r2SCAN+rVV10 gives the band of the antisymmetric Al-O stretch of O bonded to three Al and Mo (mixed with the Al-F stretch of F bonded to Al and Mo; the lower in wavenumber of 2 such; one mode per cell) at the reacting site after the step MoF6 → MoF5* + F* on α-Al2O3(0001) surface without adsorbates (computational cell 1.4 nm² in area) (remark: not checked against measurements; the product may have lower forms; less sure, as it couples to atoms that were held) an I_IR per cell (E ⊥ surface) of 4.6 km/mol.

rev-vdW-DF2 gives the band of the Si-O stretch of OH bonded to Si (2 modes per cell) at the reacting site before the step Hf-O-H* + SiCl4 → Hf-O-SiCl3* + HCl (earlier: HfCl4 binds at O-H and loses Cl as HCl, then H2O replaces the grafted group's Cl with OH, releasing HCl (three times)) on α-cristobalite SiO2(101) with a single-silanol density of 4.9 nm⁻² (computational cell 1.6 nm² in area) (remark: not checked against measurements) an I_IR per cell (E ⊥ surface) of 100 km/mol.

rev-vdW-DF2 predicts that the band of the rock of CH3 bonded to Si (mixed with the antisymmetric Si-N stretch of N bonded to three Si; skeletal bend at Si bonded to three C and N; the 2nd highest in wavenumber of 4 such; one mode per cell) at the reacting site after the step N-H* + SiMe3(NMe2) → N-SiMe3* + HNMe2 on NH2/NH-terminated amorphous Si3N4 (4.3 NH2/nm², 4.3 NH/nm²) (computational cell 1.2 nm² in area) (remark: not checked against measurements; one small patch, and a learned potential made the glass; the product may have lower forms) has an I_IR per cell (E ⊥ surface) of 0.5 km/mol.

DFT (PBEsol) gives the band of the Ir-Si stretch of Si bonded to three C and Ir (mixed with the skeletal bend at Si bonded to three C and Ir; one mode per cell) at the reacting site before the step SiMe3* → SiMe2* + Me* (earlier: SiMe3(NMe2) dissociates at its bond to NMe2) on bare Ir(111) surface (computational cell 1.0 nm² in area) (remark: not checked against measurements) an I_IR per cell (E ⊥ surface) of 7.1 km/mol.

rev-vdW-DF2 gives the band of the Si-H stretch of SiH2 bonded to N and O (the higher in wavenumber of 2 such; one mode per cell) at the reacting site before the step O-H* + O-SiH2(NEt2)* → (O)2SiH2* + HNEt2 (earlier: SiH2(NEt2)2 binds at O-H and loses NEt2 as HNEt2) on amorphous InGaZnO4 with 6.9 OH per nm² (1.2 nm² cell) (remark: not checked against measurements; one small patch, and a learned potential made the glass) an I_IR per cell (E ⊥ surface) of 0.9 km/mol.

DFT (PBEsol) predicts that the band of the Si-H stretch of SiH bonded to two Cl and Ge (one mode per cell) at the reacting site after the step SiHCl3(g) → SiHCl2* + Cl* (at two bonded surface atoms (bare Ge and bare Ge)) on Si(110) with adsorbed H covering the rest of the surface (computational cell 1.3 nm² in area) (remark: not checked against measurements; the product may have lower forms; rough, from few k-points) has an integrated IR absorption intensity per cell, summed over both in-plane polarisations of 230 km/mol.

DFT (PBEsol) predicts that the band of the symmetric C-H stretch of CH3 bonded to Al (one mode per cell) at the reacting site after the step AlMe2(OiPr) → AlMe(OiPr)* + Me* on bare Ru(0001) surface (computational cell 1.0 nm² in area) (remark: not checked against measurements; the product may have lower forms) has an I_IR per cell (E ⊥ surface) of 5.5 km/mol.

DFT (PBEsol) predicts that the band of the bend of OH bonded to two Hf (the 2nd highest in wavenumber of 7 such; one mode per cell) at the reacting site before the step O-H* + O-Hf(OH)3* → (O)2Hf(OH)2* + H2O (earlier: HfCl4 binds at O-H and loses Cl as HCl, then H2O replaces the grafted group's Cl with OH, releasing HCl (three times)) on hydroxylated monoclinic HfO2(-111) with terminal and bridging OH densities of 2.3 and 2.3 nm⁻² respectively (computational cell 1.3 nm² in area) (remark: not checked against measurements) has an I_IR per cell (E ⊥ surface) of 16 km/mol.